Calculations on MgZnV2O6 in Cm with r2SCAN+U yield an effective mass of electrons of 6.70 m₀.